With r2SCAN, we obtain for a (101̄4)-oriented surface of AlGe₂Si₂As [P3m1, trigonal] (remark: may be polar) a surface energy of 1.32 J m-2.
Calculations on a (110)-oriented surface of Al₇Sb₉ [F4̄3m, cubic] with r2SCAN+rVV10 yield a surface energy of 0.57 J m-2.
Calculations on a (112̄3)-oriented surface of Sr₄Hf₃SiB₈O₂₄ [R3̄, rhombohedral] with r2SCAN yield a surface energy of 1.01 J m-2.
Calculations on a (100)-oriented surface of FeHg₃S₄ [Pmm2, orthorhombic] with r2SCAN yield a surface energy of 0.29 J m-2.